Simulation summary

vdW-DF-cx predicts that MoSeTe in P63mc, hexagonal has a mean electron effective mass of 0.55 m_e. revPBE predicts that Ga2GeSiO7 in Cm, monoclinic has a mean electron effective mass of 0.33 m_e.